| Crystal | Symmetry | Functional | Result |
|---|---|---|---|
| Be3Ni2Co | No. 65 | r2SCAN | heat of formation -0.41 eV/atom |
| BiLa2AsO6 | No. 36 | r2SCAN shifted to the HSE06 gap | a-axis refractive index at 589 nm 2.16; index of refraction for b-polarized light (589 nm) 2.14; n (E ∥ c, λ = 589 nm) 2.11 |
| KCoCrF6 | P-1 | r2SCAN+U shifted to the HSE06 gap | photon energy at which the direct absorption coefficient reaches 1 μm⁻¹ 4.43 eV; calculated onset–gap separation (E_onset − E_gap) 0.28 eV; photon energy at which the direct absorption coefficient reaches 10 μm⁻¹ 6.15 eV; optical absorption coefficient for vertical transitions at a wavelength of 589 nm 0.00 per μm; ideal solar cell efficiency for a 0.5 μm thick absorber with direct absorption only 0.0 % |
| Sn3Zn4MgSr2 | No. 115 | r2SCAN | average Bader charge of Sr 1.38 e; average Bader charge of Mg 1.39 e; average Bader charge of Zn -0.44 e; average Bader charge of Sn -0.80 e |
| NpSr2Tl2O6 | No. 12 | r2SCAN | volume 19.5 A^3/atom |
| C12H16Br2N2Na2O7S2 | No. 5 | r2SCAN+rVV10 | N quadrupolar coupling magnitude 5.95 MHz; highest pure quadrupole resonance frequency of nitrogen 5.88 MHz; principal EFG component Vzz at the S site 1.34 ×10²¹ V/m²; EFG asymmetry parameter η at the S site 0.40; S quadrupolar coupling magnitude 2.25 MHz; highest pure quadrupole resonance frequency of sulfur 1.15 MHz |
| Sn3BiSe6 | No. 11 | r2SCAN+rVV10 | orbital-resolved DOS at EF for Bi 6s (eV⁻¹ per Bi atom) 0.007; orbital-resolved DOS at EF for Bi 6p (eV⁻¹ per Bi atom) 0.20; orbital-resolved DOS at EF for Sn 5s (eV⁻¹ per Sn atom) 0.14; orbital-resolved DOS at EF for Sn 5p (eV⁻¹ per Sn atom) 0.038; orbital-resolved DOS at EF for Se 4p (eV⁻¹ per Se atom) 0.14 |
| Np2KCs2O7 | No. 2 | r2SCAN+U | average Bader volume of Cs 33.9 Å3; average Bader volume of K 18.3 Å3; average Bader volume of Np 14.7 Å3; average Bader volume of O 15.3 Å3 |
| Zn3Cu3Mg | No. 176 | r2SCAN | reflectance (λ = 450 nm) 54 %; reflectance (λ = 550 nm) 52 %; reflectance (λ = 633 nm) 81 %; reflectance (λ = 650 nm) 82 % |
| Ga2Zn3Ag7 | No. 69 | r2SCAN | ε″ (interband, 3 eV) 4.6; ε″ (interband, 5 eV) 3.8 |
| C30H41KO6Si | No. 160 | HSE06 | calculated E_gap 3.90 eV |
| UCsCl4 | No. 15 | r2SCAN+U | me* along c 0.12 mₑ |